Simulation summary

Calculations on the reaction ZrCl4 → ZrCl3* + Cl* at a full inhibitor layer of aniline (bound by aniline → C6H6N* + ½ H2; 2.0 per nm²), less one molecule per cell, on clean (110) facet of W (1.48 nm² supercell, gas pressure 10 Pa) with transition-state theory on optB88-vdW//r2SCAN+rVV10 (remark: not checked against measurements; with estimated vibrations) yield an Arrhenius activation energy of the reaction from the adsorbed state at 250 °C of 0.31 eV, a log10 of the rate constant from the adsorbed state in s⁻¹ at 250 °C of 10.1, a log10 of the rate constant of the reverse reaction in s⁻¹ at 250 °C of 12.8 and a log10 of forward reaction events per site per second at 250 °C, disregarding the reverse reaction of 4.2. Calculations on the reaction [C4H10O3P]* + Mo(CO)6 → [C4H10O3P]Mo(CO)5* + CO at a full inhibitor layer of butylphosphonic acid (bound by BuPO3H2 + OH* → PC4H10O3* + H2O; 3.4 per nm²) on a-SiO2 slab with 4.1 surface OH per nm² (1.45 nm² supercell, gas pressure 10 Pa) with transition-state theory on r2SCAN+rVV10 (remark: not checked against measurements; an unconfirmed saddle; one patch of a glass that a learned potential made; the slab has a lower form; with estimated vibrations) yield an Arrhenius activation energy of the reaction from the adsorbed state at 250 °C of 1.34 eV, a log10 of the prefactor of the reaction from the adsorbed state in s⁻¹ at 250 °C of 13.0, a log10 of the rate constant from the adsorbed state in s⁻¹ at 250 °C of 0.1, a log10 of the rate constant of the reverse reaction in s⁻¹ at 250 °C of 10.8 and a log10 of the reaction probability at 250 °C of -10.6. Calculations on the reaction O-H* + HfCp(NMe2)3 → O-Hf(C5H5)(NMe2)2* + HNMe2 (HfCp(NMe2)3 = (cyclopentadienyl)tris(dimethylamido)hafnium) at a full inhibitor layer of ethanethiol (bound by EtSH + OH* → C2H5S* + H2O; 3.3 per nm²) on a-HfO2 slab with 6.7 surface OH per nm² (1.19 nm² supercell, gas pressure 10 Pa) with transition-state theory on rev-vdW-DF2//r2SCAN+rVV10 (remark: not checked against measurements; a surface atom is drawn up, over an unknown barrier; an unconfirmed saddle; one patch of a glass that a learned potential made; with estimated vibrations) yield an Arrhenius activation energy of the reaction from the adsorbed state at 250 °C of 0.81 eV, a log10 of the rate constant from the adsorbed state in s⁻¹ at 250 °C of 3.1, a log10 of the rate constant of the reverse reaction in s⁻¹ at 250 °C of 7.8 and a log10 of the reaction probability at 250 °C of -9.6. Calculations on the reaction RuCp2 → C10H9Ru* + H* (by C-H scission, on the surface's metal atoms; RuCp2 = bis(cyclopentadienyl)ruthenium) on O-precovered Ru(0001) (θ = 0.25 ML, hcp hollows, 2×2 structure) (1.01 nm² supercell, gas pressure 10 Pa) with transition-state theory on rev-vdW-DF2//r2SCAN+rVV10 (remark: this method missed its lab check on sticking probabilities) yield an Arrhenius activation energy of the reaction from the adsorbed state at 250 °C of 0.24 eV, a log10 of the rate constant from the adsorbed state in s⁻¹ at 250 °C of 10.7, a log10 of the rate constant of the reverse reaction in s⁻¹ at 250 °C of 10.4 and a log10 of the reaction probability at 250 °C of 0.0. With transition-state theory on rev-vdW-DF2//r2SCAN+rVV10, we obtain for the reaction Ru(EtCp)2 → C14H17Ru* + H* (by C-H scission, on the surface's metal atoms; Ru(EtCp)2 = bis(ethylcyclopentadienyl)ruthenium) at a full inhibitor layer of hexanethiol (bound by HexSH → C6H13S* + ½ H2; 5.6 per nm²), less one molecule per cell, on TiN (100), bare (1.78 nm² supercell, gas pressure 10 Pa) (remark: not checked against measurements; from a constrained structure, not a true saddle; with estimated vibrations) an Arrhenius activation energy of the reaction from the adsorbed state at 250 °C of 3.30 eV, a log10 of the rate constant from the adsorbed state in s⁻¹ at 250 °C of -18.3 and a log10 of the reaction probability at 250 °C of -32.3. Calculations on the reaction N-H* + MoO2Cl2 → N-MoO2Cl* + HCl at a full inhibitor layer of pivalic acid (bound by tBuCOOH + NH2* → C5H9O2* + NH3; 3.4 per nm²), less one molecule per cell, on amorphous Si3N4 with 4.3 NH2 and 4.3 NH per nm² (1.16 nm² cell, gas at 10 Pa) with transition-state theory on HSE06-D3(BJ)//r2SCAN+rVV10 (remark: not checked against measurements; its edge-sharing tetrahedra may be unusually reactive; one patch of a glass that a learned potential made; the slab has a lower form; with estimated vibrations) yield an Arrhenius activation energy of the reaction from the adsorbed state at 400 °C of 1.43 eV, a log10 of the rate constant from the adsorbed state in s⁻¹ at 400 °C of 2.5, a log10 of the rate constant of the reverse reaction in s⁻¹ at 400 °C of 11.0 and a log10 of the reaction probability at 400 °C of -7.8.